Computed values

1. [Si(C6H5O3)(OH)3](aq), tetrahedral, singlet, ligand bound by 1 phenolic O; ligand, in any protonation state: maltolate: ωB97M-V/SMD//B3LYP-D4 with no outer waters IAO charge on Si 1.94 e, intrinsic atomic orbital charge on the maltolate ligand -0.45 e, mean IAO charge of the hydroxo ligands -0.50 e, charge of the most positive hydrogen atom in the intrinsic atomic orbital basis 0.424 e